DFT results

Crystal; Symmetry; System; Method; Conduction band minimum below the vacuum level [eV]
rock-salt scandium nitride; Fm-3m; (001) face, 11.3 Å film; DFT-HSE06; 3.10